DFT results

Al6 Cd2 Te11 in P1 was studied in r2SCAN+rVV10, where its bulk modulus B0 equals 32 GPa. Cs1 Li1 Na1 Sb1 in P2₁/m was studied in r2SCAN+rVV10, where its volume per atom equals 34.2 Å3/atom. InCrO3 in Pnma was studied in r2SCAN+U, where its heat of formation equals -2.12 eV per atom. Within DFT-r2SCAN, B1 Hf1 In1 (0001) in P3̄m1 is found to have a surface energy γ of 0.36 J m⁻². Within r2SCAN+U ΔSCF, scaled to measurement, F1 La2 Lu1 Mg1 O9 Si2 in P1 is found to have a lowest Ce³⁺ 4f–5d absorption energy of 3.53 eV and an emission energy Eem of the 5d → 4f transition of Ce³⁺ of 3.30 eV. Within r2SCAN+U+rVV10, W5Re2O22 in C2 is found to have a volume per atom of 13.9 Å3/atom. Within DFT-r2SCAN, B4 Mn1 in P2₁/c (spin polarization neglected) is found to have a density of 4.56 g/cm³, a cohesion energy of 5.82 eV per atom and a total DOS at the Fermi energy of 0.018 per eV per atom. In the lab, B4 Mn1 (C2/m) shows a density of 4.45 g/cm³ (X-ray density). Ta18N29 in Cm (no spin) was studied in DFT-r2SCAN, where its computed electronic band gap equals 0.00 eV.